## MnVF6 (space group R-3)
DFT (PBEsol) results
lowest zone-center optical phonon frequency (negative if imaginary): 102.9 1/cm

## CaCo2SiGa (space group I4mm)
MACE-MPA-0 (machine-learned potential) results
lowest zone-center optical phonon frequency (negative if imaginary): 135.0 1/cm

## Ga5P4Sb (space group Imm2), -0.5% biaxial strain in the (100) plane
r2SCAN meta-GGA results
lowest zone-center optical phonon frequency (negative if imaginary): 62.23 1/cm

## KCd2InSe4 (space group I-42m), +1% biaxial strain in the (001) plane
HSE06 hybrid DFT results
remark: doubtful: it relaxed to a cell whose proportions differ from the given one's by over 8%
lowest zone-center optical phonon frequency (negative if imaginary): 42.57 1/cm